{"formula": "orthorhombic SrCaSn2O6", "sg": "Pmn2_1, No. 31", "case": "substitutional N impurity at the O site (site 4 of 4), on 1 of 24 sublattice sites", "xc": "r²SCAN", "energy of substitution [eV]": 5.20}
{"formula": "monoclinic SrCaAuN", "sg": "P2_1/m, No. 11", "case": "substitutional Mg impurity at the Ca site, on 1 of 8 sublattice sites", "xc": "MACE-MPA-0 (machine-learned potential)", "energy of substitution [eV]": 0.46}